Simulation summary

[r²SCAN] Ga2Pd4LaCa (11-20) surface (P-6m2), d_slab = 8.7 Å: E_surf = 1.12 J m⁻²